Relaxed structures from a DFT study of Re on Mo's site at the ⟨100⟩ edge dislocation in Mo (Im-3m)

They can include metastable forms and reference structures, such as a clean host or a free molecule. Learned potentials proposed many of the starting structures, and made any amorphous part.

The defect in the dipole's cell (Mo587Re), relaxed in PBEsol with the first 380 atoms held:
588
Lattice="33.1361 0 0 0.0801 30.9729 2.2131 0 0 8.8525" pbc="T T T"
Mo 2.434 0.115 2.214
Mo 15.677 0.063 2.215
Mo 5.752 0.269 2.214
Mo 12.323 0.321 2.215
Mo 9.05 0.395 2.215
Mo 23.997 1.814 2.214
Mo 20.755 1.873 2.214
Mo 27.247 1.895 2.215
Mo 30.522 2.029 2.214
Mo 17.471 2.063 2.214
Mo 0.67 2.172 2.214
Mo 3.99 2.324 2.214
Mo 14.122 2.3 2.215
Mo 7.349 2.524 2.214
Mo 10.694 2.629 2.215
Mo 22.416 4.029 2.215
Mo 25.617 4.036 2.215
Mo 19.206 4.133 2.215
Mo 28.83 4.128 2.214
Mo 15.973 4.303 2.215
Mo 32.056 4.253 2.214
Mo 2.166 4.386 2.214
Mo 5.458 4.538 2.214
Mo 12.685 4.525 2.216
Mo 8.857 4.796 2.215
Mo 24.039 6.228 2.215
Mo 20.884 6.273 2.215
Mo 27.196 6.273 2.215
Mo 17.724 6.394 2.215
Mo 30.359 6.372 2.214
Mo 0.39 6.494 2.215
Mo 3.573 6.622 2.215
Mo 11.289 6.626 2.218
Mo 14.548 6.554 2.215
Mo 6.757 6.777 2.215
Mo 19.416 8.543 2.215
Mo 22.511 8.459 2.215
Mo 25.614 8.457 2.215
Mo 28.721 8.528 2.214
Mo 31.82 8.642 2.214
Mo 16.344 8.687 2.215
Mo 1.76 8.773 2.214
Mo 13.34 8.846 2.216
Mo 4.787 8.926 2.214
Mo 7.712 9.121 2.216
Mo 10.466 9.086 2.216
Mo 21.018 10.728 2.215
Mo 24.078 10.677 2.214
Mo 27.144 10.715 2.214
Mo 30.202 10.817 2.214
Mo 17.98 10.856 2.215
Mo 0.104 10.951 2.214
Mo 14.979 11.032 2.215
Mo 3.113 11.105 2.214
Mo 12.019 11.245 2.215
Mo 6.087 11.284 2.215
Mo 9.059 11.44 2.216
Mo 31.664 13.139 2.214
Mo 16.539 13.212 2.215
Mo 1.531 13.295 2.214
Mo 13.554 13.409 2.215
Mo 4.524 13.46 2.214
Mo 7.526 13.598 2.215
Mo 10.556 13.59 2.215
Mo 33.128 15.487 2.214
Mo 2.993 15.645 2.214
Mo 6.005 15.781 2.215
Mo 9.036 15.83 2.215
Mo 12.066 15.757 2.214
Mo 1.456 17.835 2.215
Mo 13.58 17.935 2.214
Mo 4.477 17.969 2.215
Mo 10.555 18.044 2.214
Mo 7.514 18.054 2.215
Mo 2.918 20.157 2.215
Mo 12.102 20.246 2.214
Mo 5.977 20.26 2.215
Mo 9.043 20.297 2.214
Mo 4.4 22.446 2.214
Mo 7.506 22.517 2.214
Mo 10.61 22.515 2.213
Mo 2.761 24.602 2.214
Mo 5.925 24.702 2.214
Mo 9.081 24.747 2.214
Mo 12.236 24.702 2.214
Mo 1.064 26.721 2.214
Mo 4.29 26.847 2.214
Mo 13.915 26.841 2.214
Mo 7.504 26.938 2.214
Mo 10.705 26.945 2.214
Mo 32.45 28.802 2.214
Mo 2.599 28.945 2.214
Mo 15.65 28.911 2.214
Mo 5.874 29.08 2.214
Mo 12.366 29.101 2.214
Mo 9.124 29.161 2.214
Mo 17.444 30.911 2.214
Mo 30.687 30.859 2.214
Mo 0.778 0.038 4.427
Mo 4.091 0.192 4.427
Mo 13.983 0.196 4.428
Mo 7.407 0.346 4.428
Mo 10.68 0.395 4.428
Mo 22.375 1.824 4.427
Mo 25.617 1.842 4.427
Mo 19.115 1.961 4.427
Mo 28.881 1.958 4.428
Mo 32.161 2.1 4.427
Mo 2.322 2.247 4.427
Mo 15.801 2.174 4.428
Mo 5.661 2.414 4.427
Mo 12.339 2.514 4.428
Mo 9 2.595 4.428
Mo 24.013 4.018 4.428
Mo 20.811 4.069 4.428
Mo 27.222 4.077 4.428
Mo 17.583 4.215 4.428
Mo 30.44 4.188 4.428
Mo 0.538 4.319 4.428
Mo 14.342 4.405 4.428
Mo 3.791 4.456 4.427
Mo 7.144 4.661 4.428
Mo 10.455 4.899 4.429
Mo 22.459 6.238 4.428
Mo 25.615 6.241 4.428
Mo 19.301 6.326 4.428
Mo 28.774 6.317 4.427
Mo 31.938 6.432 4.428
Mo 16.128 6.475 4.428
Mo 1.97 6.557 4.427
Mo 12.932 6.615 4.43
Mo 5.148 6.69 4.428
Mo 8.415 6.878 4.427
Mo 24.06 8.447 4.428
Mo 20.96 8.493 4.428
Mo 27.167 8.486 4.428
Mo 17.872 8.609 4.428
Mo 30.271 8.582 4.427
Mo 0.225 8.705 4.427
Mo 3.281 8.844 4.428
Mo 14.824 8.769 4.429
Mo 11.86 8.926 4.429
Mo 6.259 9.002 4.428
Mo 9.098 9.301 4.43
Mo 22.546 10.692 4.428
Mo 25.611 10.685 4.427
Mo 19.496 10.786 4.428
Mo 28.675 10.76 4.427
Mo 16.474 10.94 4.428
Mo 31.725 10.88 4.427
Mo 1.613 11.026 4.427
Mo 13.495 11.123 4.428
Mo 4.602 11.191 4.428
Mo 7.555 11.398 4.428
Mo 10.557 11.389 4.429
Mo 0.031 13.216 4.427
Mo 15.046 13.31 4.428
Mo 3.028 13.378 4.427
Mo 6.022 13.54 4.428
Mo 12.062 13.508 4.428
Mo 9.043 13.622 4.428
Mo 1.492 15.567 4.427
Mo 4.498 15.715 4.428
Mo 13.567 15.676 4.427
Mo 7.518 15.821 4.428
Mo 10.553 15.811 4.428
Mo 2.965 17.906 4.428
Mo 5.994 18.022 4.428
Mo 12.071 18.002 4.427
Mo 9.035 18.062 4.428
Mo 4.446 20.214 4.428
Mo 7.51 20.289 4.427
Mo 10.575 20.283 4.427
Mo 2.85 22.392 4.428
Mo 5.954 22.488 4.427
Mo 9.06 22.527 4.427
Mo 12.161 22.481 4.427
Mo 4.346 24.657 4.427
Mo 7.506 24.734 4.427
Mo 10.661 24.736 4.427
Mo 2.68 26.786 4.427
Mo 5.898 26.898 4.427
Mo 12.31 26.905 4.427
Mo 9.107 26.956 4.427
Mo 0.96 28.874 4.427
Mo 4.24 29.016 4.427
Mo 14.005 29.014 4.428
Mo 7.503 29.132 4.427
Mo 10.745 29.151 4.428
Mo 32.342 30.936 4.427
Mo 2.434 0.115 6.641
Mo 15.677 0.063 6.641
Mo 5.753 0.269 6.64
Mo 12.323 0.321 6.641
Mo 9.05 0.395 6.641
Mo 23.997 1.814 6.641
Mo 20.755 1.873 6.64
Mo 27.247 1.895 6.641
Mo 30.522 2.029 6.641
Mo 17.471 2.063 6.641
Mo 0.67 2.172 6.641
Mo 3.99 2.324 6.64
Mo 14.122 2.3 6.641
Mo 7.349 2.524 6.641
Mo 10.694 2.629 6.641
Mo 22.416 4.029 6.641
Mo 25.617 4.036 6.641
Mo 19.206 4.133 6.641
Mo 28.83 4.128 6.641
Mo 15.973 4.303 6.641
Mo 32.056 4.253 6.641
Mo 2.166 4.386 6.641
Mo 5.458 4.538 6.64
Mo 12.685 4.525 6.642
Mo 8.857 4.797 6.641
Mo 24.039 6.228 6.641
Mo 20.884 6.273 6.641
Mo 27.196 6.273 6.641
Mo 17.724 6.394 6.641
Mo 30.359 6.372 6.64
Mo 0.39 6.494 6.641
Mo 3.573 6.622 6.641
Mo 11.289 6.626 6.643
Mo 14.548 6.554 6.642
Mo 6.757 6.777 6.641
Mo 19.416 8.543 6.641
Mo 22.511 8.459 6.641
Mo 25.614 8.457 6.641
Mo 28.721 8.528 6.641
Mo 31.82 8.642 6.64
Mo 16.344 8.687 6.642
Mo 1.76 8.773 6.64
Mo 13.34 8.846 6.643
Mo 4.787 8.926 6.641
Mo 7.712 9.121 6.642
Mo 10.466 9.086 6.643
Mo 21.018 10.728 6.641
Mo 24.078 10.677 6.641
Mo 27.144 10.715 6.64
Mo 30.202 10.817 6.64
Mo 17.98 10.856 6.641
Mo 0.104 10.951 6.64
Mo 14.979 11.032 6.641
Mo 3.113 11.105 6.64
Mo 12.019 11.245 6.641
Mo 6.087 11.284 6.641
Mo 9.059 11.44 6.642
Mo 31.664 13.139 6.64
Mo 16.539 13.212 6.641
Mo 1.531 13.295 6.64
Mo 13.554 13.409 6.641
Mo 4.524 13.46 6.64
Mo 7.526 13.598 6.641
Mo 10.556 13.59 6.641
Mo 33.128 15.487 6.64
Mo 2.993 15.645 6.641
Mo 6.005 15.781 6.641
Mo 9.036 15.83 6.641
Mo 12.066 15.757 6.641
Mo 1.456 17.835 6.641
Mo 13.58 17.935 6.64
Mo 4.477 17.969 6.641
Mo 10.555 18.044 6.64
Mo 7.514 18.054 6.641
Mo 2.918 20.157 6.641
Mo 12.102 20.246 6.64
Mo 5.977 20.26 6.641
Mo 9.043 20.297 6.64
Mo 4.4 22.446 6.641
Mo 7.506 22.517 6.64
Mo 10.61 22.515 6.64
Mo 2.761 24.602 6.641
Mo 5.925 24.702 6.64
Mo 9.081 24.747 6.64
Mo 12.236 24.702 6.64
Mo 1.064 26.721 6.64
Mo 4.29 26.847 6.64
Mo 13.915 26.841 6.64
Mo 7.504 26.938 6.64
Mo 10.705 26.945 6.64
Mo 32.45 28.802 6.641
Mo 2.599 28.945 6.64
Mo 15.65 28.911 6.64
Mo 5.874 29.08 6.64
Mo 12.366 29.101 6.641
Mo 9.124 29.161 6.64
Mo 17.444 30.911 6.64
Mo 30.687 30.859 6.641
Mo 0.778 0.038 8.854
Mo 4.091 0.192 8.854
Mo 13.983 0.196 8.854
Mo 7.407 0.346 8.854
Mo 10.68 0.395 8.855
Mo 22.375 1.824 8.854
Mo 25.617 1.842 8.854
Mo 19.115 1.961 8.854
Mo 28.881 1.958 8.855
Mo 32.161 2.1 8.854
Mo 2.322 2.247 8.854
Mo 15.801 2.174 8.855
Mo 5.661 2.414 8.854
Mo 12.339 2.514 8.855
Mo 9 2.595 8.855
Mo 24.013 4.018 8.855
Mo 20.811 4.069 8.854
Mo 27.222 4.077 8.854
Mo 17.583 4.215 8.854
Mo 30.44 4.188 8.854
Mo 0.538 4.319 8.854
Mo 14.341 4.405 8.855
Mo 3.791 4.456 8.854
Mo 7.144 4.661 8.855
Mo 10.456 4.897 8.856
Mo 22.459 6.238 8.855
Mo 25.615 6.241 8.855
Mo 19.301 6.326 8.855
Mo 28.774 6.317 8.854
Mo 31.938 6.432 8.855
Mo 16.128 6.475 8.855
Mo 1.97 6.557 8.854
Mo 12.932 6.615 8.857
Mo 5.148 6.69 8.855
Mo 8.415 6.878 8.854
Mo 24.06 8.447 8.855
Mo 20.96 8.493 8.855
Mo 27.167 8.486 8.854
Mo 17.872 8.609 8.855
Mo 30.271 8.582 8.854
Mo 0.225 8.705 8.854
Mo 3.281 8.844 8.854
Mo 14.824 8.769 8.856
Mo 11.86 8.926 8.856
Mo 6.259 9.002 8.855
Mo 9.098 9.301 8.856
Mo 22.546 10.692 8.854
Mo 25.611 10.685 8.854
Mo 19.496 10.786 8.855
Mo 28.675 10.76 8.854
Mo 16.474 10.94 8.855
Mo 31.725 10.88 8.854
Mo 1.613 11.026 8.854
Mo 13.495 11.123 8.855
Mo 4.602 11.192 8.854
Mo 7.555 11.398 8.854
Mo 10.557 11.389 8.855
Mo 0.031 13.216 8.854
Mo 15.046 13.31 8.855
Mo 3.028 13.378 8.854
Mo 6.022 13.54 8.855
Mo 12.062 13.508 8.855
Mo 9.043 13.622 8.855
Mo 1.492 15.567 8.854
Mo 4.498 15.715 8.855
Mo 13.567 15.676 8.854
Mo 7.518 15.821 8.855
Mo 10.553 15.811 8.854
Mo 2.965 17.906 8.854
Mo 5.994 18.022 8.855
Mo 12.071 18.002 8.854
Mo 9.035 18.062 8.854
Mo 4.446 20.214 8.854
Mo 7.51 20.289 8.854
Mo 10.575 20.283 8.854
Mo 2.85 22.392 8.854
Mo 5.954 22.488 8.854
Mo 9.06 22.527 8.854
Mo 12.161 22.481 8.854
Mo 4.346 24.657 8.854
Mo 7.506 24.734 8.854
Mo 10.661 24.736 8.853
Mo 2.68 26.786 8.854
Mo 5.898 26.898 8.854
Mo 12.31 26.905 8.854
Mo 9.107 26.956 8.854
Mo 0.96 28.874 8.854
Mo 4.24 29.016 8.854
Mo 14.005 29.014 8.854
Mo 7.503 29.132 8.854
Mo 10.745 29.151 8.854
Mo 32.342 30.936 8.854
Mo 22.565 12.93 2.214
Mo 25.606 12.92 2.214
Mo 19.54 13.04 2.215
Mo 28.644 13.005 2.214
Mo 24.084 15.144 2.214
Mo 21.054 15.218 2.215
Mo 27.116 15.19 2.215
Mo 30.128 15.329 2.214
Mo 18.054 15.393 2.214
Mo 15.066 15.584 2.214
Mo 22.564 17.385 2.213
Mo 25.594 17.375 2.213
Mo 28.597 17.513 2.215
Mo 19.567 17.57 2.214
Mo 31.589 17.68 2.214
Mo 16.582 17.765 2.214
Mo 24.063 19.533 2.209
Mo 21.107 19.739 2.212
Mo 27.034 19.688 2.213
Mo 18.146 19.946 2.213
Mo 30.007 19.869 2.214
Mo 33.016 20.023 2.215
Mo 15.143 20.119 2.214
Mo 22.671 21.91 2.204
Mo 25.41 21.854 2.218
Mo 28.329 22.049 2.216
Mo 19.792 22.132 2.212
Mo 31.358 22.201 2.214
Mo 1.3 22.333 2.214
Mo 16.781 22.288 2.213
Mo 13.706 22.431 2.213
Mo 26.356 24.196 2.211
Mo 18.572 24.421 2.212
Mo 21.824 24.356 2.225
Mo 29.545 24.352 2.213
Mo 32.729 24.48 2.214
Mo 15.397 24.579 2.213
Mo 24.266 26.174 2.212
Mo 27.66 26.435 2.214
Mo 20.428 26.456 2.212
Mo 30.954 26.587 2.214
Mo 17.146 26.671 2.214
Mo 22.427 28.343 2.213
Mo 25.77 28.449 2.214
Mo 29.129 28.649 2.214
Mo 18.995 28.676 2.213
Mo 24.071 30.579 2.214
Mo 20.798 30.653 2.214
Mo 27.368 30.704 2.214
Mo 24.085 12.912 4.427
Mo 21.049 12.973 4.427
Mo 27.127 12.951 4.427
Mo 18.036 13.119 4.428
Mo 30.156 13.067 4.427
Mo 22.567 15.164 4.427
Mo 25.602 15.154 4.427
Mo 19.554 15.301 4.427
Mo 28.623 15.258 4.427
Mo 31.628 15.407 4.427
Mo 16.561 15.489 4.427
Mo 24.078 17.357 4.427
Mo 27.099 17.433 4.426
Mo 21.06 17.471 4.426
Mo 30.093 17.596 4.428
Mo 18.076 17.667 4.427
Mo 33.09 17.759 4.428
Mo 15.086 17.857 4.427
Mo 22.564 19.59 4.426
Mo 25.568 19.578 4.427
Mo 28.52 19.783 4.427
Mo 19.63 19.857 4.426
Mo 31.508 19.949 4.427
Mo 16.65 20.035 4.427
Mo 1.396 20.094 4.428
Mo 13.626 20.188 4.427
Mo 24.025 21.663 4.425
Mo 26.868 21.973 4.426
Mo 21.267 22.059 4.425
Mo 29.843 22.13 4.427
Mo 18.298 22.207 4.426
Mo 32.896 22.269 4.427
Mo 15.25 22.365 4.427
Mo 24.698 24.09 4.427
Mo 27.972 24.286 4.427
Mo 20.184 24.365 4.425
Mo 31.149 24.417 4.428
Mo 1.182 24.542 4.427
Mo 16.992 24.499 4.427
Mo 13.82 24.648 4.427
Mo 22.67 26.071 4.426
Mo 25.973 26.31 4.427
Mo 29.328 26.518 4.428
Mo 18.775 26.571 4.427
Mo 32.582 26.655 4.427
Mo 15.536 26.759 4.427
Mo 24.121 28.379 4.427
Mo 20.781 28.461 4.426
Mo 27.458 28.559 4.428
Mo 30.797 28.727 4.428
Mo 17.317 28.801 4.427
Mo 22.441 30.578 4.427
Mo 25.714 30.627 4.427
Mo 19.138 30.778 4.427
Mo 29.029 30.781 4.428
Mo 22.565 12.931 6.64
Mo 25.606 12.92 6.64
Mo 19.54 13.04 6.641
Mo 28.644 13.005 6.64
Mo 24.084 15.144 6.639
Mo 21.054 15.218 6.639
Mo 27.116 15.19 6.638
Mo 30.128 15.329 6.64
Mo 18.054 15.393 6.641
Mo 15.066 15.584 6.64
Mo 22.564 17.385 6.64
Mo 25.595 17.375 6.641
Mo 28.597 17.513 6.64
Mo 19.567 17.57 6.639
Mo 31.589 17.68 6.641
Mo 16.582 17.765 6.64
Mo 24.063 19.533 6.642
Mo 21.107 19.739 6.64
Mo 27.034 19.688 6.64
Mo 18.146 19.946 6.64
Mo 30.007 19.869 6.641
Mo 33.016 20.023 6.641
Mo 15.143 20.119 6.64
Mo 22.671 21.91 6.646
Mo 25.411 21.855 6.633
Mo 28.33 22.049 6.639
Mo 19.792 22.132 6.638
Mo 31.358 22.201 6.641
Mo 1.3 22.333 6.641
Mo 16.781 22.288 6.64
Mo 13.706 22.431 6.64
Mo 26.356 24.196 6.642
Mo 18.572 24.421 6.64
Mo 21.823 24.355 6.624
Mo 29.545 24.352 6.641
Mo 32.729 24.48 6.64
Mo 15.397 24.579 6.64
Mo 24.266 26.174 6.642
Mo 27.66 26.435 6.641
Mo 20.428 26.456 6.639
Mo 30.954 26.587 6.641
Mo 17.146 26.671 6.641
Mo 22.427 28.343 6.641
Mo 25.77 28.449 6.64
Mo 29.129 28.649 6.641
Mo 18.995 28.676 6.64
Mo 24.071 30.579 6.64
Mo 20.798 30.653 6.64
Mo 27.368 30.704 6.641
Mo 24.085 12.912 8.853
Mo 21.049 12.973 8.854
Mo 27.127 12.952 8.853
Mo 18.036 13.119 8.854
Mo 30.156 13.067 8.853
Mo 22.566 15.163 8.853
Mo 25.602 15.151 8.853
Mo 19.553 15.3 8.854
Mo 28.623 15.258 8.853
Mo 31.628 15.408 8.854
Mo 16.561 15.489 8.854
Mo 24.077 17.349 8.853
Mo 27.104 17.423 8.853
Mo 21.055 17.463 8.853
Mo 30.095 17.595 8.854
Mo 18.075 17.668 8.853
Mo 33.09 17.759 8.854
Mo 15.085 17.857 8.853
Mo 22.559 19.574 8.852
Mo 25.571 19.564 8.853
Mo 28.518 19.783 8.853
Mo 19.631 19.858 8.853
Mo 31.507 19.95 8.854
Mo 16.65 20.036 8.853
Mo 1.396 20.094 8.854
Mo 13.626 20.189 8.853
Re 24.046 21.636 8.851
Mo 26.851 21.97 8.852
Mo 21.294 22.057 8.851
Mo 29.833 22.13 8.853
Mo 18.31 22.208 8.852
Mo 32.894 22.269 8.854
Mo 15.253 22.365 8.853
Mo 24.661 24.073 8.853
Mo 27.964 24.284 8.853
Mo 20.188 24.361 8.851
Mo 31.148 24.416 8.854
Mo 1.181 24.542 8.853
Mo 16.993 24.499 8.853
Mo 13.82 24.647 8.853
Mo 22.668 26.067 8.852
Mo 25.972 26.308 8.853
Mo 29.328 26.516 8.854
Mo 18.776 26.569 8.853
Mo 32.582 26.654 8.853
Mo 15.536 26.759 8.853
Mo 24.118 28.378 8.853
Mo 20.781 28.462 8.853
Mo 27.454 28.556 8.854
Mo 30.796 28.726 8.854
Mo 17.318 28.8 8.853
Mo 22.441 30.578 8.853
Mo 25.714 30.627 8.854
Mo 19.138 30.778 8.853
Mo 29.03 30.782 8.854
